Computed values

With r²SCAN, we obtain for C4Ge4Si5Sn3 (P3m1) (at a pressure of 7.5 GPa) a mean atomic volume of 16.6 A^3/atom.